Computed values

ωB97X-D3(BJ) run on the gas-phase oxidative addition Pt(CH3)2(CO)2 + Cl2 → Pt(CH3)2Cl2(CO)2 finished: reaction entropy ΔS_r (298 K, 1 bar) = -158.3 J/(mol K), zero-point energy correction to the reaction enthalpy = 6.6 kJ mol⁻¹
r²SCAN run on Pd2Si (P-62m), Li migration by the vacancy mechanism, on Pd's site, paired with a vacancy of Pd (remark: not checked against measurements) finished: E_b(solute–vacancy), with E_b > 0 for attraction = 0.03 eV